Calculated properties

zinc-blende GaN (space group F-43m), at 8 GPa by HSE06@PBE -> calculated smallest direct gap 3.338 eV; vs measured: GaN (cubic, F-43m) at ambient pressure: band gap 3.3 eV